Simulation summary

According to rMS-RPBEl, CuAu-type copper indium disulfide (+1.6% biaxial strain parallel to (001), zero out-of-plane strain) has an E_strain of 3.609 meV per atom and a mean in-plane stress σ∥ (positive = tensile) of 2.258 GPa. At the rVV10 level, C4H4GaI3N2 (P-1, triclinic) ((001) in-plane biaxial strain of -1.6%) shows an E_strain of 0.647 meV per atom and a mean in-plane stress σ∥ (positive = tensile) of -0.334 GPa. At the SevenNet-0 (machine-learned potential) level, Rb3NiO2 (P42/mnm) (+0.75% uniaxial strain along [110]) shows an E_strain of 0.181 meV per atom and a uniaxial stress (+ tensile, − compressive) of 0.301 GPa. At the MACE-MPA-0 (machine-learned potential) level, EuSrTi2O6 (I-42m) (-0.75% biaxial strain in the (001) plane) shows an E_strain of 1.290 meV per atom and a mean in-plane stress σ∥ (positive = tensile) of -2.271 GPa.